Calculated properties

1. titania(B): HSE06 hybrid DFT mean distance from Ti to its 5 nearest neighbours 1.921 Å